Computed values

crystal  case  theory  remark  result
initially bare In0.5Ga0.5As(110), after adsorbing 16.5 Cl per nm²  1.46 nm² cell  rev-vdW-DF2//r²SCAN+rVV10  a rebuilt layer, which a real surface needn't reach; r2SCAN+rVV10 missed its lab check on level shifts; the alloy is an ordered stand-in  vacuum-level shift ΔE$_{vac}$ from the unmodified surface, with the slab-interior potential as reference 1.92 eV
tetragonal ZrO$_2$  Fe on the Zr site ($\mathrm{Fe_{Zr}}$)  r²SCAN with HSE06 band edges  such peaks were too low in GaN; this method missed its lab check on levels  PL peak position for radiative hole capture by the -2 charge state 2.92 eV
interstitial O near the interface of HfO2 on Si(001)  7.8 Å into the Si from interface 2, the lower (001) face of Si against HfO2, bonded to 2 Si at charge 0, Fermi level at the VBM of Si, against O2 molecules  DFT-HSE06  one site in one model; not converged with the cell's size; not checked against measurements  ΔE$_f$, charge state 0 -2.77 eV
amorphous oxide with a metal composition of In:Ga:Zn = 2:1:2  O atom (bonded to 2 In and 1 Zn; 3.02 Å from the defect) at interstitial H (charge -1; as H on metal; nearest metals Zn at 1.6 Å, Ga at 2.9 Å, In at 3.0 Å, Zn at 3.0 Å and In at 3.5 Å)  LAK on r²SCAN geometries  such values missed their lab check; a learned potential made the glass; usually not the lowest form at this charge  ¹⁷O quadrupole coupling constant (C_Q) 4.07 MHz